| formula | space group | theory | average vacancy-set energy [eV] |
|---|---|---|---|
| lanthanum palladium germanide (La₂PdGe) | #11 | r2SCAN meta-GGA | 1.62 |